Computed values

monoclinic HfO2 (space group P21/c), C on O's site next to Ti on Hf's site, charge -1, spin 1/2, on the O site with 4 Hf at a mean 2.20 Å, about C1 symmetry, nucleus: O with 3 Hf at 2.11 to 2.18 Å and 1 Ti at 2.31 Å, 2.55 Å from the atom with the most spin
functional: DD-PBE0 on HSE06 geometries
remark: this charge is never the stable one
¹⁷O Fermi contact term: -27.6 MHz
anisotropic part b of the ¹⁷O hyperfine interaction (A∥ = a_iso + 2b): -10.3 MHz
nuclear quadrupole coupling constant of ¹⁷O: -1.23 MHz
spin density integrated over the atom's Voronoi cell: 0.064 electrons

baddeleyite (zirconia), tellurium substituting for oxygen (TeO), charge +1, spin 1/2, on the O site with 3 Zr at a mean 2.09 Å, about C1 symmetry, nucleus: O with 3 Zr at 2.05 to 2.18 Å, 3.24 Å from the atom with the most spin
functional: HSE06
remark: this charge is never the stable one
¹⁷O Fermi contact term: -5.74 MHz
anisotropic part b of the ¹⁷O hyperfine interaction (A∥ = a_iso + 2b): -2.64 MHz
nuclear quadrupole coupling constant of ¹⁷O: -0.83 MHz
asymmetry parameter η: 0.52
spin density integrated over the atom's Voronoi cell: 0.027 electrons
s-orbital spin population in the atom's PAW sphere: 0.001 electrons